Simulation summary

According to HSE06 (relaxed in HSE06), hydrogen interstitial in low-density a-InGaZnO4 with a density of 4.75 g cm⁻³ (sample #7 (168 atoms), Fermi level at the CBM, relative to ½H2) (remark: a learned potential made the glass; not checked against measurements; includes a lasting rearrangement of the glass) has a most-stable-site formation energy (charge -1, OH plus two adjacent trapped electrons) of -0.87 eV. According to LAK ΔSCF on r²SCAN geometries, a Zn atom (neighbours O at 1.96, 1.98 and 2.15 Å; H at 1.61 Å; nearest metal Zn at 2.89 Å; 1.61 Å from the defect) at an O vacancy holding two H (charge 0; as two H on metals; the missing O was bonded to 2 In and 1 Zn; nearest metals Zn at 1.9 Å, In at 2.0 Å, In at 2.1 Å, In at 3.1 Å and In at 3.4 Å) in non-crystalline In-Zn oxide of metal composition In:Zn = 1:1 (remark: not checked against measurements; a learned potential made the glass; includes a lasting rearrangement of the glass) has a ΔEB(Zn 2p) with respect to the pristine-film Zn average of 0.34 eV. According to PBEsol on r²SCAN+rVV10 geometries, a slab model of the orthorhombic Pca21 HfO2 (110) surface (free-standing, 16 cation layers) (c as the polar axis, unpassivated) (remark: not checked against measurements) has a γ_surf (mean of both faces) of 1.7 J/m2, a relative energy with the bulk monoclinic (P21/c) phase set to zero of 299.6 meV per cation, a ΔE_bulk of the parent phase relative to the m-phase (P21/c) of 60.0 meV per cation and a magnitude of the vacuum potential step across the slab of 0.02 eV. According to PBE0-D3(BJ) on r²SCAN+rVV10 geometries, the reaction Si-O + H2O → Si-OH + H-O of one molecule with one Si-O bond in methylated silica glass (SiCOH) with three Si atoms for every two methyl groups (simulation cell Si27C18O45H54) (attack at the Si of one SiO3C1 unit, 1.62 Å bond taken as typical, leaving O shared by 2 Si with a bridging angle of 150°) (remark: the same calculation in r2SCAN+rVV10 missed its lab check on reaction energies; the glass is a bond-switching model) has an energy change on reaction, starting from the free gas and the gas-free glass (negative when favoured) of 0.13 eV. According to ωB97X-D3(BJ), the transition state of the gas-phase reaction Ru(chd)(CO)2 + SiH3OH → RuH(OSiH3)(chd)(CO)2 (singlet path; second reactant: a molecular model of a lone silanol, in its smallest model; surface modeled: silica; chd: 1,3-cyclohexadiene) has an absolute value of the imaginary frequency of 1148 cm^-1 and a Hirshfeld group charge Q of the atoms originating from the first reactant of 0.31 e. At the scalar-relativistic r²SCAN level, an isolated pair of neutral I and Bi atoms (lowest electronic state found, relative to the separate atoms) (remark: not checked against measurements) shows an interatomic potential at 0.4 Å of 9323.7 eV, an interatomic potential at 0.45 Å of 6570.8 eV, an interatomic potential at 0.5 Å of 4793.3 eV, an interatomic potential at 0.6 Å of 2698.7 eV, an interatomic potential at 0.7 Å of 1580.8 eV and an interatomic potential at 0.8 Å of 974.4 eV. According to transition-state theory on optB88-vdW//r²SCAN+rVV10 (no better than guessing on published processes), the initial uptake of tetrakis(tert-butoxo)hafnium after the inhibitor butanal (100 Pa; a layer with a one-molecule gap in each cell wherever it stays) on bare W(110) versus amorphous Si3N4 with 4.3 NH2 and 4.3 NH per nm² (precursor at 10 Pa) (remark: r2SCAN+rVV10 missed its lab check on sticking probabilities; first steps on ideal surfaces, not a film's selectivity; one patch of a glass that a learned potential made; the slab has a lower form; this approach missed its lab check on selectivity; uptake on W(110) may be too high) has a base-10 logarithm of the uptake rate on W(110) relative to Si3N4 at 150 °C of -5.3, a base-10 logarithm of the uptake rate on W(110) relative to Si3N4 at 250 °C of -6.2 and a base-10 logarithm of the uptake rate on W(110) relative to Si3N4 at 350 °C of -5.4. According to r²SCAN molecular dynamics, the recoil ejection of CH3 from the surface of amorphous SiO2 with 2.1 OSiMe3 and 2.1 OH per nm² (CH3 launched as a whole with 4.962 eV along the outward normal, its C having 1 bond to surface Si and lying 0.92 Å below the outermost atom, 1.45 nm² surface cell, T = 0 K, single trajectory) (remark: a learned potential made the glass) has a normal kinetic energy of CH3 at 6.7 fs of 3.99 eV, a normal kinetic energy of CH3 at 14.48 fs of 2.49 eV, a normal kinetic energy of CH3 at 25.83 fs of 1.15 eV, a normal kinetic energy of CH3 at 40.74 fs of 0.54 eV and a normal kinetic energy of CH3 at 63.24 fs of 0.26 eV.